ωB97M-V/SMD//B3LYP-D4 predicts that the aqueous cleavage of the V-O bond of VO(OH)2-OVO(OH)2 (a cluster model of V2O5) by HF2⁻ (3 further explicit waters, etchant at 1 mol/L, a path on which the metal first binds the new group) (remark: this method missed its lab check; the change with temperature is unreliable; the metal has fewer neighbors than in many solids, so may react far more easily than its film; the metal may hold too few waters; ωB97M-V's barriers on metals are below measured ones; forms with a further bridge, which can be much lower, were left out) has a free energy of activation ΔG_act (80 °C, max. rise from reactants or any prior minimum) of 40.9 kJ/mol and a decadic logarithm of the Eyring–Polanyi rate per bond in s⁻¹ at 80 °C with etchant at 1 mol dm⁻³ of 6.8.
B3LYP-D4/C-PCM with no outer waters gives [In(C2H3O2)3(H2O)3](aq) (octahedral, singlet, ligand bound by 3 carboxyl O; ligand, in any protonation state: acetate) a smallest bond length r(In–O) to a ligand carboxyl group of 2.160 Å, a length of the longest indium–carboxyl oxygen bond of 2.165 Å, a d_min(In–OH2) of 2.227 Å and a longest In–OH2 bond length of 2.232 Å.
PBE0-D3(BJ) on r2SCAN+rVV10 geometries predicts that the reaction Ge-Se + H2 → Ge-H + H-Se of one molecule with one Ge-Se bond in amorphous GeSe (at one 2.52 Å bond picked as typical, with the attacked Ge bonded to 3 Se, and the leaving Se to 2 Ge at an angle of 109° to the bond) (remark: a learned potential made the glass; the attacked bond doesn't fully break) has a computed Γ-point band gap of the cell at the transition state of 2.02 eV and a computed zone-centre energy gap of the cell at the product geometry of 1.94 eV.
r2SCAN+rVV10 predicts that hydroxylated monoclinic ZrO2 (001) surface with 7.5 bridging OH/nm², after uptake of 5.6 HCl/nm² (1.07 nm² cell) (remark: a rebuilt layer, which a real surface needn't reach) has a valence band edge of the top half of the slab, referenced to the vacuum level of -8.39 eV and an E_LUMO − E_vac for the upper half of the slab of -4.42 eV.
HSE06 hybrid DFT gives Mg on Si's site next to Si on N's site in beta-Si3N4 (space group P63/m) (on the N site with 3 Si neighbours at a mean 1.74 Å, net spin 0 μB at charge +3 and 1 μB at charge +2) (remark: it has rearranged away from the named sites) a (+2/+3) level relative to the valence band maximum of 2.45 eV and a (+2/+3) level's depth below the conduction band minimum of 3.31 eV.
r2SCAN on r2SCAN+rVV10 geometries predicts that a surface O atom (bonded to H and Ga, and to Zr of the adsorbate; 0.3 Å below the adsorbate-free surface's top heavy atom) beside the adsorbed product of the step O-H* + Zr(NMe2)4 → O-Zr(NMe2)3* + HNMe2 on hydroxylated β-Ga2O3(010) (5.8 terminal OH/nm², 5.8 bridging OH/nm²) (coverage 0.73 per nm²) (remark: the product may have lower forms) has an O Bader charge (ground state) of -1.31 e and a Bader charge on O in the core-hole state, including the charge of the hole of -0.81 e.
r2SCAN+rVV10//rev-vdW-DF2 predicts that CH3CC* → CH2CC* + H* on Si/Ti-terminated Ti5Si3(0001) (remark: the same calculation in rev-vdW-DF2 missed its lab check; run without spin, with rev-vdW-DF2's change with spin added; the program warned about an electronic state) has an energy barrier for the surface reaction from the adsorbed initial state of 1.51 eV.
r2SCAN meta-GGA gives a Zn atom (bonded to 4 O; to 3 O without the defect; 2.46 Å from the defect) at interstitial H (charge -1; as a hydroxyl; nearest metals Zn at 2.3 Å, Zn at 2.4 Å, Zn at 2.5 Å, In at 2.9 Å and Zn at 2.9 Å) in amorphous In-Ga-Zn oxide (In:Ga:Zn = 5:1:6) (remark: not checked against measurements; a learned potential made the glass; it may ionize in a larger cell; metals trap two of the electrons, and in HSE06 such forms are almost never as stable as charge +1; includes a lasting rearrangement of the glass; without the cell's charged background, about 0.2 eV higher per unit of positive charge; with the core hole its sign may differ) an initial-state Zn 1s core-level shift (CLS) from the mean Zn binding energy in the defect-free film of 0.07 eV and an initial-state zinc 1s core-electron binding energy minus that of the same atom without the defect of -0.77 eV.
B3LYP-D4/C-PCM gives the first TS of Si-O cleavage (SiO2 cluster model Si(OSiH3)(OH)2-OH, etchant H3PO4 with H3O⁺, aqueous) (3 further explicit waters, etchant at 1 mol/L, its parts already together, associative path; at this point: Si-O forms and 2 H transfers) a Si-O bond distance (bond to the leaving group) of 1.676 Å, an abs(ν_imag) of 104 cm⁻¹, a silicon–oxygen separation along the forming bond of 2.157 Å and a bond angle between the attacking and departing groups of 83 °.
r2SCAN meta-GGA gives a Zn atom (with a share of the trapped electrons; neighbours O at 2.00, 2.04 and 2.09 Å; nearest metal Ga at 2.37 Å; 5.36 Å from the defect) at an O vacancy holding one H (charge -1; as H on metal; the missing O was bonded to 2 Ga and 2 Zn; nearest metals Zn at 1.8 Å, Zn at 2.2 Å, Ga at 2.7 Å, Ga at 3.1 Å and Ga at 3.4 Å) in amorphous indium gallium zinc oxide with an atomic ratio of In:Ga:Zn = 1:3:6 (remark: not checked against measurements; a learned potential made the glass; it may ionize in a larger cell; metals trap two of the electrons, and in HSE06 such forms are almost never as stable as charge +1; without the cell's charged background, about 0.2 eV higher per unit of positive charge; with the core hole its sign may differ) an initial-state Zn 1s core-level shift (CLS) from the mean Zn binding energy in the defect-free film of 0.51 eV and an initial-state zinc 1s core-electron binding energy minus that of the same atom without the defect of 0.08 eV.
r2SCAN+rVV10 predicts that CO adsorbed on bare GaP(110) (coverage 0.80 per nm², intact) (remark: this method missed its lab check) has a binding energy to the surface (negative if bound) of -0.52 eV.
r2SCAN-D4/SMD//B3LYP-D4 predicts that the aqueous-phase reaction of H2O with Si(OH)3-Si(SiH3)3 (Si cluster model) that breaks the Si-Si bond (3 further explicit waters, in pure water, associative path) (remark: this method missed its lab check) has a ΔG_RC relative to isolated reactants (T = 25 °C) of 3.4 kJ/mol, a Gibbs free energy at 25 °C of adduct intermediate Int1 referenced to the infinitely separated reactants of 54.1 kJ/mol, a Gibbs free energy of TS2 (Si–Si cleavage and H transfer) relative to the separated reactants at 25 °C of 59.6 kJ/mol, a relative Gibbs energy ΔG of INT2 (bond cleaved, incoming group bound to the central atom, 25 °C, separated reactants as zero) of 28.9 kJ/mol, a Gibbs free energy change at 25 °C from the separated reactants to the third transition state (2 H transfers) of 23.7 kJ/mol and a ΔG of the product complex vs. separated reactants (25 °C) of -77.5 kJ/mol.
r2SCAN+rVV10 gives the reaction AlCl3 → AlCl2* + Cl* (dissociative adsorption) on TiO2(101) (anatase), bare (1.16 nm² cell) a final length of the Al-O bond formed in the reaction of 1.80 Å and a final length of the Cl-Ti bond formed in the reaction of 2.23 Å.
DFT (PBEsol) predicts that the band of the rock of CH3 bonded to C (the higher in wavenumber of 2 such; 2 modes per cell) at the reacting site after the step O-H* + Hf(MeCp)2Me(OMe) → O-Hf(MeCp)2Me* + MeOH on (101)-oriented alpha-cristobalite SiO2 with 4.9 Q3 Si-OH surface sites per nm² (1.6 nm² cell) (remark: such values missed their lab check in r2SCAN+rVV10; the product may have lower forms) has an intensity-weighted centroid of the harmonic frequencies of 997 cm⁻¹.
PBEsol on rescaled r2SCAN geometries gives a free-standing 1.17 nm thick (110) film of Nb (space group Im-3m, cubic) (5 atomic layers, with 6.4 O atoms/nm² adsorbed in an ordered layer on the top face, 300 K, current along [1-1-1]) (remark: not checked against measurements) a width-normalised Sharvin conductance G_Sh/W of 16.1 G₀/nm, a G_ballistic/A of 1.07 ×10¹⁵ S/m², a bulk-normalized ballistic conductance per area of 0.559, a ratio of electrical conductivity to that of the bulk for a common constant relaxation time of 0.333 and a G_bal/G_bal,clean along the same crystal direction of 0.774.
r2SCAN meta-GGA gives GaSb (F-43m) at 6.25% Zn occupancy of the Ga site (1.1×10²¹ Zn atoms per cm³) (periodic array of neutral dopants, at the undoped r2SCAN+rVV10 lattice, no spin-orbit coupling) (remark: the same calculation in HSE06 missed its lab check) a computed band gap change of the undoped host at the same hole concentration in a jellium background of 0.001 eV, an increase in the optical gap ΔE_g,opt (undoped host, equal hole density in jellium) of 0.710 eV, a hole effective mass from the plasma frequency (undoped host in jellium, same p) of 0.350 m_0 and an unscreened intraband plasma energy ħω_p of the undoped host cell charged with an equal number of holes in jellium of 2.08 eV.
r2SCAN meta-GGA gives the Sc_Hf-Y_Hf associate in HfZrO4 (space group Pc, monoclinic) (an ordered alloy, in its lowest form at each charge) (remark: the pair may not be bound; its two charges lie on unlike sites or axes; not checked against measurements) a (-2/0) level relative to the valence band maximum of 0.16 eV, a pressure coefficient of the energy separation from the VBM up to the (0/-2) level of -12 meV/GPa and a pressure coefficient of E_C − ε(0/-2) of 25 meV/GPa.
transition-state theory on r2SCAN+rVV10 with RPBE's prefactor gives a single Pd adatom at a close-packed step of fcc Co(100) (remark: this method missed its lab check on barriers) a per-path rate constant for interlayer hopping down the step at 25 °C of 0.0074 s⁻¹, a per-path rate constant for interlayer hopping down the step at 100 °C of 6.1 s⁻¹, a per-path rate constant for interlayer hopping down the step at 250 °C of 13000 s⁻¹ and a per-path rate constant for interlayer hopping down the step at 400 °C of 890000 s⁻¹.
harmonic transition-state theory on RPBE//rev-vdW-DF2 gives the splitting of surface-bound SiH3Cl into adsorbed SiH3 and one chlorine adatom on the silicon-terminated (112) face of tetragonal MoSi2 precovered with 5.6 iodine atoms per square nanometer (1.24 nm² cell) (remark: the barrier may be too high, as the path starts above the reactants' lowest state; the surface itself rearranges; the layer rearranges into a higher form than its reference, and a lower one may exist; the search may have missed a lower arrangement of the layer) a log10 of the probability of reaction per impinging gas molecule at 300 °C, provided the layer does not block it of -27.5.
HSE06 on r2SCAN geometries predicts that an O atom (bonded to 3 In at 2.06 to 2.10 Å) in amorphous In-Ga oxide (In:Ga = 2:1) (defect-free, quenched sample 6) (remark: such values missed their lab check; a learned potential made the glass) has a C_Q (e²qQ/h) of ¹⁷O of 5.34 MHz.
HISS gives Hf on Si's site near the interface of pseudomorphic Si0.75Ge0.25 on Si(001) (2.1 Å into the Si0.75Ge0.25 from interface 1, at a site bonded to 4 Si) (remark: one site in one model; shallow levels aren't counted) a stable charge state q for E_F anywhere in the Si0.75Ge0.25 band gap of 0.00 e.
r2SCAN+rVV10 on rescaled r2SCAN geometries gives C trapped at a vacancy of Si in Mo3Si (space group Pm-3n, cubic) (C next to 6 Mo, including the vacancy's formation, C taken from diamond, removed Si referred to the pure element) (remark: not checked against measurements) a solution energy E_sol excluding zero-point energy of 4.76 eV.
HSE06 on r2SCAN geometries gives an O atom (bonded to 2 Ga and 1 Zn at 1.92 to 1.96 Å) in amorphous Ga-Zn oxide (Ga:Zn = 5:1) (defect-free, quenched sample 4) (remark: such values missed their lab check; a learned potential made the glass; the sign means little, as η is near 1) a C_Q (e²qQ/h) of ¹⁷O of 3.61 MHz.
r2SCAN + T-matrix and Boltzmann transport predicts that a Rh_Si center in Si (neutral, 1 unpaired electron, 1e20 defects/cm³) (remark: this method missed its lab check; leaves out scattering by the defect's spin or reorientation; rough, as its electronic state depends on the k-points) has a phonon heat conductivity at a temperature of 200 K of 62.8 W/m-K, a phonon heat conductivity at a temperature of 400 K of 40.6 W/m-K and a phonon heat conductivity at a temperature of 600 K of 30.8 W/m-K.
binary-encounter-Bethe (BEB) theory on G0W0 levels//ωB97X-D3(BJ) predicts that gaseous GeH3(NH2) (name: aminogermane) (remark: not checked against measurements) has a total electron-impact ionization cross section at 10 eV of 0.000446 Å², a total electron-impact ionization cross section at 12 eV of 0.241 Å², a total electron-impact ionization cross section at 15 eV of 1.22 Å², a total electron-impact ionization cross section at 20 eV of 3.04 Å², a total electron-impact ionization cross section at 30 eV of 5.54 Å² and a total electron-impact ionization cross section at 50 eV of 7.31 Å².
rev-vdW-DF2 predicts that the reaction Rh(C2H4)2(acac)* → Rh(CH3C(O)CHC(CH2)O)(C2H4)2* + H* on Rh(211) precovered with 11.2 B per nm² (1.78 nm² cell, acac: acetylacetonate) (remark: this method missed its lab check on clean surfaces' barriers; it binds differently on the clean surface) has a ΔE_TS relative to the clean surface (gas-phase reference for both) of 0.35 eV.
harmonic transition-state theory on optB88-vdW//rev-vdW-DF2 gives bond scission in adsorbed SiCl3I yielding SiCl3* + I* on the Ni/Si termination of NiSi(010) (Miller indices for b < a < c) (remark: the same calculation in rev-vdW-DF2 missed its lab check on barriers) a 200 °C forward rate constant, log10(k/s⁻¹) of 9.3, a 300 °C forward rate constant, log10(k/s⁻¹) of 9.9, a 400 °C forward rate constant, log10(k/s⁻¹) of 10.3, a lg(k_rev/s⁻¹) at 300 °C, site-normalised, unit coverages of -2.2 and a log10 γ at 300 °C, γ = reaction probability per gas-surface collision of -1.0.
RPBE ΔSCF on r2SCAN+rVV10 geometries gives a C atom (in C2H5Ga; bonded to 2 H, C and Ga) of reacted GaEt3 (split into C2H5Ga (on Pd) and 2 × C2H5 (on Pd)) on bare Pd(111) (coverage 0.95 per nm²) (remark: its lab check passed, but had no case like this; other products may be lower) a C 1s binding energy (referenced to the Fermi level, calibrated to one measured line) of 283.83 eV.
r2SCAN+rVV10 gives a parallel-stacked WSi2N4 bilayer on the sliding path from AbBcBbA BcCaCcB to AbBcBbA CaAbAaC stacking (under a vertical pressure of 8 GPa, sites lettered from the bottom, anions in capitals) (remark: not checked against measurements) a monolayer (1L) 2D stiffness C11 of 601.3 N/m and a monolayer (1L) 2D stiffness C12 of 168.4 N/m.
DD-PBE0 on HSE06 geometries gives the Fe_Ga-Mg_Ga associate in GaN (charge -1, spin 5/2, about Cs symmetry) a summed spin population Σρ(Fe) of 4.05 electrons, a summed spin population Σρ(Ga) of 0.12 electrons, a summed spin population Σρ(Mg) of 0.01 electrons and a summed spin population Σρ(N) of 0.82 electrons.
r2SCAN on HSE06 geometries gives the Zn_Al-Zn_Al associate in AlN (charge +1, spin 3/2, about Cs symmetry, nucleus: Al with 4 N at 1.88 to 1.89 Å, 3.73 Å from the atom with the most spin, mean of 2 alike) (remark: rough, as it's sensitive to the k-mesh; the isotropic part lacks core polarization) a ²⁷Al Fermi contact coupling A_iso of -5.54 MHz and an axial part b of the aluminum-27 hyperfine interaction (A∥ = A_iso + 2b) of 0.59 MHz.
HISS + transition-state theory with r2SCAN prefactors gives H at an interstitial site in amorphous In-Ga-Zn oxide (In:Ga:Zn = 1:4:1 at. ratio) (174-atom sample no. 8) (remark: a learned potential made the glass; the activation energy is too high, to judge by measurements) a base-10 logarithm of the defect diffusivity in cm²/s at 100 °C in the +1 charge state of -21.4, a base-10 logarithm of the defect diffusivity in cm²/s at 200 °C in the +1 charge state of -17.0 and a base-10 logarithm of the defect diffusivity in cm²/s at 300 °C in the +1 charge state of -14.2.